Computed values

Within DD-PBE0 on HSE06 geometries, Ca at an interstitial site (Ca$_\text{i}$) in silicon-I (charge +1, spin 1/2, about C3v symmetry, nucleus: Si with 4 Si at 2.34 to 2.49 Å and 1 Ca at 2.81 Å, 2.81 Å from the atom with the most spin, mean of 3 alike) (remark: probably depends on the cell's size; the isotropic part lacks core polarization) is found to have a ²⁹Si isotropic hyperfine coupling constant of 2.90 MHz and an A$_{dip}$(²⁹Si) (A∥ = A$_{iso}$ + 2A_dip) of -1.06 MHz.
Within HSE06, substitutional Ir on the Ga site (Ir$_\text{Ga}$) in IGZO (P2/m) (Ga and Zn ordered in rows, charge +3, spin 1/2, about Cs symmetry, nucleus: Zn with 4 O at 1.92 to 2.22 Å, 3.46 Å from the atom with the most spin, mean of 2 alike) (remark: the isotropic part lacks core polarization) is found to have a ⁶⁷Zn Fermi contact parameter a of -1.17 MHz and a ⁶⁷Zn anisotropic hyperfine constant b (A∥ = a + 2b) of 0.10 MHz.
the Be + Hg system (two neutral atoms in free space) (energetically lowest electronic state obtained) was studied in scalar-relativistic r²SCAN, where its energy gap between the two lowest electronic configurations found at 2.2 Å equals 0.93 eV.
A pair made of substitutional B on the Si site and substitutional Ga on the Si site (B$_\text{Si}$–Ga$_\text{Si}$) in α-quartz silicon dioxide (P3$_{2}$21) (charge -1, spin 1/2, about C1 symmetry, nucleus: Ga with 4 O at 1.78 to 1.91 Å, part of the defect, 1.91 Å from the atom with the most spin) was studied in DD-PBE0 on HSE06 geometries, where its ⁶⁹Ga nuclear quadrupole coupling eQV_zz/h equals 31.7 MHz and its spin-up minus spin-down electron count in the atom's Voronoi cell equals -0.005 electrons.